Calculated properties

Crystal  Case  Functional  Result
ZrO$_{2}$ (Pca2₁) doped with Ti at 6.25% of the cation sublattice  epitaxially strained to the (111) plane of the polar phase at +1% biaxial strain, in its own lowest-energy orientation, single Zr$_{30}$Ti$_{2}$O$_{64}$ SQS  r2SCAN+rVV10  Ti effective coordination number 5.4; average bond length of Ti 1.986 Å; Zr effective coordination number 6.6; average bond length of Zr 2.146 Å; O effective coordination number 3.3; average bond length of O 2.133 Å
polar orthorhombic (Pca21) Hf0.5Zr0.5O2 with Ti on 6.25% of the cation sites  clamped to the polar phase's (111) plane at -1% biaxial strain, in its own lowest orientation, one quasi-random Hf15Zr15Ti2O64 cell  r2SCAN+rVV10  Ti effective coordination number 6.1; average bond length of Ti 2.021 Å; Hf effective coordination number 6.8; average bond length of Hf 2.124 Å; Zr effective coordination number 6.8; average bond length of Zr 2.136 Å